Simulation summary

* low-cristobalite SiO₂(101) (single-silanol coverage: 4.9 nm⁻²), band of the symmetric Hf-N stretch of N bonded to two C and Hf (mixed with the rock of CH3 bonded to N; symmetric N-C stretch of CH3 bonded to N; one mode per cell) at the reacting site after the step Mg-O-H* + Hf(NMe2)4 → Mg-O-Hf(NMe2)3* + HNMe2 (earlier: MgCp2 binds at O-H and loses Cp as CpH, then H2O replaces the grafted group's Cp with OH, releasing CpH), 1.6 nm² cell: PBEsol (remark: such values missed their lab check in r2SCAN+rVV10; the product may have lower forms) harmonic frequency ω 519 cm^-1